Calculated properties

crystal	symmetry	system	theory	Seebeck coefficient with 10²¹ holes per cm³ at 600 K from the bands alone [μV/K]	conductivity mass with 10²¹ holes per cm³ at 600 K [mₑ]	complexity factor with 10²¹ holes per cm³ at 600 K	peak power factor with holes at 600 K for 10 fs [μW/(cm K²)]	peak power factor with holes at 600 K for 10 fs along the best axis [μW/(cm K²)]	ratio of the best axis's peak power factor with holes at 600 K to the worst axis's at that doping
IrPTe	No. 198	temperature: 600, bands: hse06, doping: 21	Boltzmann transport at a constant relaxation time (r2SCAN's bands fitted to HSE06's, with spin-orbit coupling)	87	0.57	4.5	46.2	46.2	1.0
As4S4	I-42m	temperature: 600, bands: hse06, doping: 21	Boltzmann transport at a constant relaxation time (r2SCAN's bands fitted to HSE06's, with spin-orbit coupling)	70	1.35	0.8	13.7	25.8	3.5
KHf2SbS6	P-31m	temperature: 600, bands: hse06, doping: 21	Boltzmann transport at a constant relaxation time (r2SCAN's bands fitted to HSE06's, with spin-orbit coupling)	107	1.22	2.0	35.2	52.6	83.6
SrCaO2	No. 166	temperature: 600, bands: hse06, doping: 21	Boltzmann transport at a constant relaxation time (r2SCAN's bands fitted to HSE06's, with spin-orbit coupling)	208	1.69	5.3	71.8	71.8	1.0